{"compound": "barium vanadium oxide BaVO3", "space_group": "Pm-3m, cubic", "method": "hybrid DFT (HSE06)", "electronic density of states near the Fermi level (within about 0.2 eV) [states/eV per atom]": 0.163, "spin polarization near the Fermi level [%]": 100, "maximum atom-resolved spin moment [μB]": 1.145}
{"compound": "TaRhNi4 intermetallic", "space_group": "F-43m, cubic", "system": "biaxially strained by -2% in the (111) plane", "method": "DFT-PBEsol", "electronic density of states near the Fermi level (within about 0.2 eV) [states/eV per atom]": 1.076, "ΔE vs. the undeformed cell [meV atom⁻¹]": 14.62, "mean biaxial stress (tension positive) [GPa]": -10.36}
{"compound": "BaMn2Sn2 intermetallic", "space_group": "I4/mmm, tetragonal", "method": "DFT (r2SCAN)", "electronic density of states near the Fermi level (within about 0.2 eV) [states/eV per atom]": 0.221, "maximum atom-resolved spin moment [μB]": 4.099}
{"compound": "PdIn", "space_group": "Pm-3m", "method": "WC", "electronic density of states near the Fermi level (within about 0.2 eV) [states/eV per atom]": 0.365, "average electron speed at the Fermi level [10⁵ m/s]": 9.630}
{"compound": "WPd3Cu2 intermetallic", "space_group": "P4/mmm, tetragonal", "method": "r²SCAN+SOC", "electronic density of states near the Fermi level (within about 0.2 eV) [states/eV per atom]": 0.532}
{"compound": "Co3Pd5 intermetallic", "space_group": "P4/mmm, tetragonal", "system": "biaxially strained by -3% in the (001) plane", "method": "DFT (LDA)", "electronic density of states near the Fermi level (within about 0.2 eV) [states/eV per atom]": 0.943, "spin polarization near the Fermi level [%]": -62.03, "maximum atom-resolved spin moment [μB]": 1.891, "MCA energy (positive for easy-axis anisotropy) [meV atom⁻¹]": -0.010, "magnetocrystalline anisotropy energy density (positive for an easy axis) [MJ/m³]": -0.134, "orbital magnetic moment of the most magnetic element [μB]": 0.088}
{"compound": "alpha-MoB2", "system": "biaxially strained by +1.5% in the (11-20) plane", "method": "WC", "electronic density of states near the Fermi level (within about 0.2 eV) [states/eV per atom]": 0.505, "average electron speed at the Fermi level [10⁵ m/s]": 6.284, "ΔE vs. the undeformed cell [meV atom⁻¹]": 7.503, "mean biaxial stress (tension positive) [GPa]": 9.132}
{"compound": "niobium indium aluminum carbide Nb4InAlC2", "space_group": "P-6m2, hexagonal", "method": "DFT (r2SCAN)", "electronic density of states near the Fermi level (within about 0.2 eV) [states/eV per atom]": 0.420}
{"compound": "AlNiAsSe", "space_group": "R3m, rhombohedral", "method": "DFT (r2SCAN)", "electronic density of states near the Fermi level (within about 0.2 eV) [states/eV per atom]": 0.740, "average electron speed at the Fermi level [10⁵ m/s]": 3.948, "Hill shear modulus [GPa]": 20.10, "Hill Young's modulus EH [GPa]": 55.51, "elastic stiffness coefficient c11 [GPa]": 138.8, "elastic stiffness coefficient c12 [GPa]": 67.36}
{"compound": "BaZnSi", "space_group": "P63/mmc", "system": "+2.4% biaxial strain in the (10-10) plane", "method": "DFT (r2SCAN)", "electronic density of states near the Fermi level (within about 0.2 eV) [states/eV per atom]": 0.262, "ΔE vs. the undeformed cell [meV atom⁻¹]": 9.261, "mean biaxial stress (tension positive) [GPa]": 2.313}
{"compound": "ζ-V4C3", "method": "DFT (LDA)", "electronic density of states near the Fermi level (within about 0.2 eV) [states/eV per atom]": 0.491}
{"compound": "TaNi3 intermetallic", "space_group": "Pmmn, orthorhombic", "method": "HISS", "electronic density of states near the Fermi level (within about 0.2 eV) [states/eV per atom]": 0.344}
{"compound": "PtGe3S4", "space_group": "Pmmm, orthorhombic", "method": "DFT-PBEsol", "electronic density of states near the Fermi level (within about 0.2 eV) [states/eV per atom]": 0.346}
{"compound": "OsKOBr4", "space_group": "C2/m, monoclinic", "system": "uniaxial [001] strain of -2.4%, laterally clamped", "method": "MS-PBEl", "electronic density of states near the Fermi level (within about 0.2 eV) [states/eV per atom]": 0.916}
{"compound": "ordered Sn0.25Ge0.75", "space_group": "R3m, rhombohedral", "system": "under an applied pressure of 1.5 GPa", "method": "DFT (r2SCAN)", "electronic density of states near the Fermi level (within about 0.2 eV) [states/eV per atom]": 0.031}
{"compound": "NbWRu2Rh2 intermetallic", "space_group": "Imm2, orthorhombic", "method": "TM", "electronic density of states near the Fermi level (within about 0.2 eV) [states/eV per atom]": 1.294}
{"compound": "TaV5Rh2 intermetallic", "space_group": "P-4m2, tetragonal", "method": "DFT-PBEsol", "remark": "doubtful: the average over energy may be far from the value at the Fermi level itself, and can even change the other way", "electronic density of states near the Fermi level (within about 0.2 eV) [states/eV per atom]": 0.818}
{"compound": "ruthenium iodide RuI3", "space_group": "C2/m, monoclinic", "method": "DFT (LDA)", "electronic density of states near the Fermi level (within about 0.2 eV) [states/eV per atom]": 1.287, "maximum atom-resolved spin moment [μB]": 0.000}
{"compound": "lanthanum aluminum oxide LaAlO", "space_group": "P4/nmm, tetragonal", "system": "biaxially strained by +2% in the (001) plane", "method": "OFR2", "electronic density of states near the Fermi level (within about 0.2 eV) [states/eV per atom]": 0.534, "ΔE vs. the undeformed cell [meV atom⁻¹]": 5.443, "mean biaxial stress (tension positive) [GPa]": 2.185}
{"compound": "Ta2Ru", "space_group": "P-3m1", "method": "hybrid DFT (HSE06)", "electronic density of states near the Fermi level (within about 0.2 eV) [states/eV per atom]": 0.254}
{"compound": "V2GaC", "space_group": "P63/mmc", "method": "r²SCAN+D3(BJ)-ATM+SOC", "electronic density of states near the Fermi level (within about 0.2 eV) [states/eV per atom]": 0.559}
{"compound": "V6WNb intermetallic", "space_group": "P4/mmm, tetragonal", "method": "OFR2", "electronic density of states near the Fermi level (within about 0.2 eV) [states/eV per atom]": 1.662}
{"compound": "Ti2VAu intermetallic", "space_group": "Ama2, orthorhombic", "method": "DFT-PBEsol", "electronic density of states near the Fermi level (within about 0.2 eV) [states/eV per atom]": 0.802, "Hill shear modulus [GPa]": 90.79, "Hill Young's modulus EH [GPa]": 231.6, "structural energy difference relative to the P42/mmc form [meV atom⁻¹]": -11.38, "Poisson's ratio from the Hill-averaged bulk and shear moduli": 0.275, "polycrystalline longitudinal sound velocity [km s⁻¹]": 5.593}
{"compound": "AlIn2As2Sb", "space_group": "P-3m1, trigonal", "system": "cell parameters taken from In2AlP2Sb", "method": "LDA (VWN)", "electronic density of states near the Fermi level (within about 0.2 eV) [states/eV per atom]": 0.441}
{"compound": "Mg3Sc4Al intermetallic", "space_group": "P4/mmm, tetragonal", "method": "AM05", "electronic density of states near the Fermi level (within about 0.2 eV) [states/eV per atom]": 0.961}
{"compound": "barium iridium oxide Ba2IrO6", "space_group": "Fm-3m, cubic", "system": "+4.5% (110) biaxial strain, out-of-plane dimension fixed", "method": "HISS", "remark": "doubtful: the cells may be in different spin or electronic states, so their differences needn't come from the stated change", "electronic density of states near the Fermi level (within about 0.2 eV) [states/eV per atom]": 0.462, "ΔE vs. the undeformed cell [meV atom⁻¹]": 13.81, "mean biaxial stress (tension positive) [GPa]": 4.530}
{"compound": "W6PtRh", "space_group": "P4/mmm", "system": "at 4.5 GPa", "method": "r²SCAN+rVV10", "electronic density of states near the Fermi level (within about 0.2 eV) [states/eV per atom]": 0.831}
{"compound": "lanthanum chromium silicide LaCr2Si2", "space_group": "I4/mmm, tetragonal", "system": "-0.8% [110] uniaxial strain", "method": "DFT-PBEsol", "electronic density of states near the Fermi level (within about 0.2 eV) [states/eV per atom]": 0.491, "maximum atom-resolved spin moment [μB]": 2.184, "ΔE vs. the undeformed cell [meV atom⁻¹]": 0.570, "axial stress under uniaxial loading (tensile positive) [GPa]": -1.327}
{"compound": "Co2PtCu2Al3 intermetallic", "space_group": "Pmm2, orthorhombic", "method": "DFT (r2SCAN)", "electronic density of states near the Fermi level (within about 0.2 eV) [states/eV per atom]": 0.403}
{"compound": "Ni2AgIr4 intermetallic", "space_group": "Imm2, orthorhombic", "method": "vdW-DF3-opt2", "electronic density of states near the Fermi level (within about 0.2 eV) [states/eV per atom]": 1.208}
{"compound": "tin zinc telluride Sn3Zn2Te5", "space_group": "R-3m, rhombohedral", "system": "cell parameters taken from Pb3Zn2Te5", "method": "DFT (r2SCAN)", "electronic density of states near the Fermi level (within about 0.2 eV) [states/eV per atom]": 0.137}
{"compound": "HfIr5Al4 intermetallic", "space_group": "P4/mmm, tetragonal", "system": "uniaxial [001] strain of +2.25%, laterally clamped", "method": "DFT (LDA)", "electronic density of states near the Fermi level (within about 0.2 eV) [states/eV per atom]": 0.228}